Computed values

Within LDA, a two-dimensional crystal of C3N2H4I (#12) (1L) is found to have a calculated smallest direct gap of 2.506 eV. The (110) surface of CaBi (P4/mmm) (13.1 Å film) was studied in BEEF-vdW, where its DOS within ~0.2 eV of EF equals 0.508 states/eV per atom. The (11-20) surface of TaMo5 (P-3m1) (6.7 Å film) was studied in r²SCAN, where its work function φ equals 4.73 eV. Mn substituting for Nb in NbRu2Al (Fm-3m) (1 in 8) was studied in OFR2, where its DOS within ~0.4 eV of EF equals 0.164 states/eV per atom, its near-EF spin polarization equals 42.48 %, its net spin magnetic moment per cell equals 2.07 μ_B and its highest spin magnetic moment among all atomic sites equals 2.705 μ_B. Within LDA, GeSeTe (#156) is found to have an E_form of -0.05 eV/atom. Within PBEsol+D3, Ba at the Sr position (BaSr) in SrZnF4 (strontium zinc fluoride) (#15) (site fraction 1/4) is found to have a calculated largest spacing between adjacent energy levels near the Fermi level of 5.301 eV and a calculated gap between the highest occupied and lowest unoccupied levels of 5.301 eV. Within HSE12s+SOC, ordered In0.875Ga0.125Se (#8) is found to have a calculated bandgap of 1.20 eV. intermetallic Sr2Ca2Pt2Pd (#160) was studied in PBEsol, where its DOS within ~0.4 eV of EF equals 0.314 states/eV per atom, its Hill shear modulus equals 21.71 GPa, its Hill-averaged Young's modulus equals 57.09 GPa, its highest Γ-point phonon frequency of the simulation cell equals 185.6 1/cm, its ΔE_mix vs. R-3m Ca4Pt2Pd and R-3m Sr4Pt2Pd equals 20.86 meV atom⁻¹ and its VRH Poisson's ratio equals 0.315. Within HSE06, a (10-10)-oriented intermetallic Ba2CuZn surface (#194) (d_slab = 7.7 Å) (remark: doubtful: the k-mesh, or the interpolation on it, may be too coarse) is found to have a DOS within ~0.2 eV of EF of 0.738 states/eV per atom. Within PET-OMat-S (machine-learned potential), ordered Zr0.5Ti0.5NbN2 (#156) is found to have a minimum optical phonon frequency ω_min at the Γ point (imaginary modes negative) of 102.2 1/cm. Ge at the Ga position (GeGa) (site 6 of 7) in ordered Ga0.875Al0.125P0.25As0.75 (#160) (site fraction 1/21) was studied in SevenNet-0+D3(BJ) (machine-learned potential), where its substitution energy E_sub equals 0.69 eV. Within PBEsol, the neutral O vacancy (VO) in Ba2CePtO6 (barium cerium platinum oxide) (#225) (40-atom supercell) is found to have a mean radial displacement of the defect's first coordination shell (positive outward) of -0.208 Å and a maximum host-atom displacement Δr_max of 0.308 Å. The neutral O vacancy (VO) (site 2 of 4) in RbEuS2O8 (#15) (48-atom supercell) was studied in PBEsol, where its net spin magnetic moment per cell equals 26 μ_B and its highest spin magnetic moment among all atomic sites equals 6.233 μ_B. Within r²SCAN, the (10-10) surface of Nb5Mo4 (P-3m1) (7.8 Å film) is found to have a DOS within ~0.2 eV of EF of 0.872 states/eV per atom. Within PBEsol, beta-MoB (#63) is found to have a DOS within ~0.4 eV of EF of 0.433 states/eV per atom. Ag at the Si position (AgSi) in Ni2SiO4 spinel (site fraction 1/4) was studied in optPBE-vdW (remark: doubtful: it includes the strain energy of another functional's geometry), where its substitution energy E_sub equals 7.17 eV. The neutral Ge vacancy (VGe) (site 6 of 6) in Ge6SiC (#1) (32-atom supercell, referenced to the pure elements) was studied in AM05 (remark: doubtful: it includes the strain energy of another functional's geometry), where its formation energy E_f equals 0.81 eV. intermetallic MgIn8 (#139) was studied in r²SCAN+SOC (remark: doubtful), where its DOS within ~0.2 eV of EF equals 0.386 states/eV per atom. Within PET-OMat-S (machine-learned potential), the (11-20) face of CaLaPd2As2 (calcium lanthanum palladium arsenide) (#164) (d_slab = 6.4 Å) is found to have a surface formation energy of 1.04 J m⁻². TiCoAs (titanium cobalt arsenide) (#62) was studied in MS-B86bl (remark: doubtful: it includes the strain energy of another functional's geometry), where its E_form equals -0.84 eV/atom. Within optPBE-vdW, a (110)-oriented intermetallic LaYPdCu surface (#216) (d_slab = 5.0 Å) (remark: doubtful: it includes the strain energy of another functional's geometry) is found to have a surface formation energy of 0.89 J m⁻². Within HSE06, a (010)-oriented Ga2Ge2O7 surface (#14) (d_slab = 4.9 Å) is found to have an EA of 4.95 eV. Y8PTe4Se3 (R-3m) was studied in r²SCAN+SOC, where its DOS within ~0.4 eV of EF equals 0.394 states/eV per atom. Within PBEsol, Ga2AlP3 (gallium aluminum phosphide) (#156) is found to have a calculated largest spacing between adjacent energy levels near the Fermi level of 1.362 eV and a calculated gap between the highest occupied and lowest unoccupied levels of 1.362 eV.